- monoclinic Sn2S3Se (#12), 2D sheet, 2-layer: PBEsol+D3 EA 5.2 eV
- 2H delafossite AgAlO2, (10-10) facet, 12.5 Å thick film: HSE06 hybrid DFT EA 3.4 eV
- MoSSe, P_Se center in a sheet, site fraction 1/12: r²SCAN+D3(BJ)-ATM EA 5.4 eV
- monoclinic MoReS4 (#8), 2D sheet, thickness 1 layer: r²SCAN+D3(BJ) EA 4.4 eV